| Compound | Symmetry | Case | Functional | Remark | Fermi contact term of the ¹⁸¹Ta hyperfine coupling [MHz] |
|---|---|---|---|---|---|
| ferroelectric orthorhombic HfO2 | - | defect pair of Ta incorporated on the Hf sublattice and Mg incorporated on the Hf sublattice, charge -2, spin 1/2, about C1 symmetry, nucleus: Ta with 7 O at 1.94 to 2.40 Å, part of the defect and with the most spin | DD-PBE0 on HSE06 geometries | transition-metal guests' couplings missed their lab check; much of the isotropic part may be the PAW potential's error; the PAW potential made test molecules' isotropic parts too large; the electron may be partly the host's own; the orbital term is left out, and may be large; the isotropic part lacks core polarization | -509 |
| monoclinic ZrO2 | P21/c | Ca on Zr's site next to Ta on Zr's site, charge -2, spin 1/2, about C1 symmetry, nucleus: Ta with 7 O at 1.97 to 2.25 Å, part of the defect and with the most spin | PBEsol on HSE06 geometries | transition-metal guests' couplings missed their lab check; much of the isotropic part may be the PAW potential's error; the PAW potential made test molecules' isotropic parts too large; the orbital term is left out, and may be large; the isotropic part lacks core polarization | -217 |